First-principles data

DFT-HSE06 predicts that cubic PdAl₂ in #225 (remark: without LO-TO splitting) has a maximum zone-center phonon frequency (no LO-TO splitting) of 278 cm^-1.
DFT-PBEsol gives orthorhombic TaRuAgCu in #47 (remark: without LO-TO splitting) a maximum zone-center phonon frequency (no LO-TO splitting) of 224 cm^-1.